First-principles data

HSE predicts that the Σ35 (513)[11-2] symmetric tilt grain boundary in diamond-cubic Si (remark: not checked against measurements) has a grain-boundary energy, γGB of 0.445 J/m².